Computed values

Formula & Symmetry & Case & Theory & Remark & Result \\
\hline
monoclinic rubidium tantalate & - & vanadium atom occupying a tantalum lattice site, Wyckoff position 4i (0.26, 0, 0.7) & HSE06 hybrid DFT & - & (3+/2+) CTL above the VBM 1.01 eV; (3+/2+) CTL below the CBM 4.12 eV; (2+/0) CTL above the VBM 1.04 eV; (2+/0) CTL below the CBM 4.09 eV; acceptor ionization energy (0/1−) 2.60 eV; (0/1−) CTL below the CBM 2.53 eV \\
rutile SnO2 & P42/mnm & In on Sn's site next to N on O's site & HSE06 hybrid DFT & In_Sn–N_O(+4) may not be converged & (4+/3+) CTL above the VBM 1.18 eV; (4+/3+) CTL below the CBM 1.66 eV \\
tantalum oxynitride & C2/m, no. 12 & oxygen-site vacancy (VO), most favourable growth environment for this defect, position 4i, (x, y, z) = (0.14, 0, 0.51) & r2SCAN with HSE06 band edges & - & defect formation energy with EF halfway between the VBM and CBM -0.01 eV \\
Co2MnGa0.75Sb0.25 & Fm-3m, no. 225 & disordered solid solution & r2SCAN meta-GGA & - & mean Co–Ga NN distance 2.48 Å; mean Co–Sb NN distance 2.52 Å \\
θ-alumina & - & vacancy-mediated hafnium diffusion on the aluminum sublattice, 2- charge state & r2SCAN meta-GGA & - & migration barrier along [0 1 0] 2.57 eV; max. ETS over solute jumps 1.91 eV; upper-bound migration energy Em parallel to the (1 0 0) plane 2.95 eV; upper bound on the 3D migration barrier 3.49 eV \\
Cd4Te3S & Pmn21, no. 31 & sulfur-site vacancy (VS), under the most favorable growth conditions for the defect & r2SCAN+rVV10 with HSE06 band edges & - & formation energy at the VBM for charge state +2 0.14 eV; formation energy at the VBM for charge state +1 1.17 eV; formation energy at the VBM for charge state 0 1.16 eV; formation energy at the VBM for charge state -1 2.82 eV; formation energy at the VBM for charge state -2 4.66 eV \\
(11-20) phenakite-type FLiBe surface & - & terminated by a half layer of F, with 2 F and Li2Be beneath & r2SCAN meta-GGA & - & specific surface energy 0.53 J/m² \\
(100) Sr2CoTaO6 surface & Fm-3m, no. 225 & Sr2O2-terminated, with CoTaO4 beneath, from the bulk band edges & r2SCAN+U & - & E_vac − E_VBM 4.07 eV \\
Sc0.35Y0.65VO4 & I41/a, no. 88 & disordered solid solution & r2SCAN meta-GGA & - & mean Y–O NN distance 2.35 Å; mean Sc–O NN distance 2.26 Å \\
(0001) Zr5Pb3Se surface & P63/mcm, no. 193 & Zr2Se-terminated, with Zr3Pb3 beneath and, on the other side, Zr3Pb3-terminated, with Zr2Se beneath & r2SCAN meta-GGA & - & avg. surface energy γs 1.32 J/m²; average isotropic surface stress (positive = tensile) 1.1 N/m \\
wurtzite GaN & P63mc & In on Ga's site next to interstitial N & r2SCAN meta-GGA & In_Ga–N_i(-1) is lower with its parts further apart & acceptor ionization energy (0/1−) 2.11 eV \\
BaSr2Pt & Cmcm & - & r2SCAN+rVV10 & - & formation enthalpy -0.50 eV per atom \\
(10-10) Y5Sn3 surface & P63/mcm, no. 193 & Sn-terminated, with Y beneath & r2SCAN meta-GGA & - & work function Φ 4.44 eV \\
Au3NbTe4 & P-43m, no. 215 & molybdenum atom occupying a niobium lattice site (MoNb), under the most favorable growth conditions for the defect & r2SCAN+rVV10 with HSE06 band edges & - & defect formation energy with EF halfway between the VBM and CBM 1.43 eV \\
(010) YCuO3 surface & Pnma, no. 62 & terminated by a half layer of Cu, with O beneath, from the bulk band edges & HSE06 hybrid DFT & - & electron affinity 6.50 eV \\
BaNb2O6 & C2221 & (001) surface, ending in half a plane of O over O & r2SCAN meta-GGA & - & outward displacement of the outermost O atoms relative to the slab centre 0.17 Å \\
(100) Ni5O8 surface & C2/m, no. 12 & Ni-terminated, with 4 O beneath, from the bulk band edges & r2SCAN+U & - & electron affinity 4.88 eV \\
Zn0.25Cd0.75Se & P63mc, no. 186 & disordered solid solution & r2SCAN+rVV10 & - & mean Cd–Se NN distance 2.64 Å; mean Zn–Se NN distance 2.47 Å \\
scheelite-type zirconium silicate & - & manganese atom occupying a zirconium lattice site (MnZr), under the most favorable growth conditions for the defect & r2SCAN with HSE06 band edges & - & formation energy at the VBM for charge state +2 1.49 eV; formation energy at the VBM for charge state +1 2.03 eV; formation energy at the VBM for charge state 0 2.87 eV; formation energy at the VBM for charge state -1 4.65 eV; formation energy at the VBM for charge state -2 7.33 eV \\
La4O4Se2S & Amm2 & neutral O vacancy, site 4c at 0.24 0 0.09, O-rich & r2SCAN meta-GGA & - & formation energy before relaxation 6.99 eV; net magnetic moment change Δμ 0.0 μ_B \\
IGZO & P2/m, no. 10 & aluminum-vacancy pair (AlGa–VZn), chemically ordered alloy & r2SCAN meta-GGA & the host may rearrange around Al_Ga–v_Zn(+1); a lower state of Al_Ga–v_Zn(+1) may be missing; the host may rearrange around Al_Ga–v_Zn(0); Al_Ga–v_Zn can rearrange into a lower defect & metastable (1+/0) CTL above the VBM 0.02 eV \\
(001) BaAuSbTe3 surface & P21/m, no. 11 & Te-terminated, with Sb, Te and Ba beneath, from the bulk band edges & HSE06 hybrid DFT & - & electron affinity 4.27 eV \\
ZnSn2O5 & Cmcm, no. 63 & zinc-on-tin antisite (ZnSn) & r2SCAN with HSE06 band edges & further charges may be stable & number of unpaired electrons (q = 0) 0.00; number of unpaired electrons (q = -1) 1; number of unpaired electrons (q = -2) 0.00 \\
(001) Zr3Rh7Si4 surface & C2/m, no. 12 & Si-terminated, with RhSi beneath and, on the other side, Rh-terminated, with Zr beneath & r2SCAN meta-GGA & - & avg. surface energy γs 2.16 J/m²; average isotropic surface stress (positive = tensile) 0.5 N/m \\